First-principles data

Within RPBE//rev-vdW-DF2, the reaction HF* → F* + H* on Rh(111) precovered with 11.9 F per nm² (1.01 nm² cell) (remark: the barrier may be too high, as the path starts above the reactants' lowest state; a lower path, on which other bonds change too, may exist; only an estimate, as no saddle converged; it binds differently on the clean surface) is found to have a transition-state energy relative to that on the clean surface, both referenced to the gas phase of 2.03 eV. the reaction MoCp(CO)2(NO)* + O* → Mo(CO)2(NO)* + cyclo[CH(O)CHCHCHCH]* on Mo(321) precovered with 10.8 O per nm² (1.67 nm² cell) was studied in optB88-vdW//rev-vdW-DF2 (remark: the same calculation in rev-vdW-DF2 missed its lab check on clean surfaces' barriers; the surface itself rearranges; the layer rearranges into a higher form than its reference, and a lower one may exist; only an estimate, as no saddle converged; the clean surface's cell may differ in width; the clean surface's value is doubtful), where its transition-state energy relative to that on the clean surface, both referenced to the gas phase equals 2.98 eV. N2H4* + Cl* → NH2NH* + HCl* over Ir(111) at an Cl precoverage of 7.8 per nm² (lateral cell area: 1.03 nm²) was studied in optB88-vdW//rev-vdW-DF2 (remark: the same calculation in rev-vdW-DF2 missed its lab check on clean surfaces' barriers; the barrier may be too high, as the path starts above the reactants' lowest state; the layer rearranges into a higher form than its reference, and a lower one may exist; the search may have missed a lower arrangement of the layer; it binds differently on the clean surface), where its transition-state energy relative to that on the clean surface, both referenced to the gas phase equals 0.31 eV. Within r2SCAN+rVV10//rev-vdW-DF2, the reaction Ru(PF3)5* → Ru(PF3)4* + PF3* on Ru(0001) precovered with 5.7 NH per nm² (1.59 nm² cell) (remark: the same calculation in rev-vdW-DF2 missed its lab check on clean surfaces' barriers; only an estimate, as no saddle converged; the clean surface's value is doubtful) is found to have a transition-state energy relative to that on the clean surface, both referenced to the gas phase of 1.09 eV.